First-principles data

We ran PBE0@PBE on cesium yttrium mercury selenide (CsYHgSe₃) (Cmcm) and found that its theoretical bandgap is 3.0 eV. As measured, it has a band gap of 2.54 eV (orthorhombic, single crystal, (001) face, measured on (001) crystal face).
We ran GGA-PBEsol on the (111) surface plane of elemental silicon-I (18.8 Å film, hydrogen-capped) and found that its centre-to-centre vertical distance between the film's highest and lowest atoms other than hydrogen is 16.43 Å and its shortest distance between non-H atoms is 2.348 Å.
We ran GGA-PBE on the Sc_Ta defect in TiTaAl₄ intermetallic (Amm2) (1 in 6) and found that its unit-cell parameter a is 4.017 Å, its cell parameter along the b axis is 3.943 Å, its c is 12.27 Å, its average distance from the impurity site to the 12 nearest atoms is 2.881 Å and its lattice volume change on a per-atom basis is 0.857 %.
When the (100) surface of Sc2AlN3 (C2/m) (9.2 Å film) is calculated with GGA-PBEsol, the mean nearest-neighbor separation is 2.043 Å, the slab thickness between the outermost nuclei is 7.675 Å and the shortest nearest-neighbor distance is 1.949 Å.
When C substituting for N (site 1 of 2) in beta-Si3N4 (P63/m) (1 in 16) is calculated with r²SCAN, the max. atomic spin moment ms is 0.391 μ_B.
When a 2D sheet of copper tin oxide (CuSnO₂) (P4mm) (4 layers) is calculated with GGA-PBE (remark: doubtful), the D(E) averaged from about 0.2 eV below to about 0.2 eV above EF is 0.385 states/eV per atom.
We ran PET-MAD-S 1.6 (machine-learned potential) on zinc tin telluride (ZnSn₃Te₄) (Pm-3m) and found that its E_f is -0.2 eV/atom.
When CeCuBi (F-43m) is calculated with GGA-PBE, the net spin moment is 0.3 μB per atom.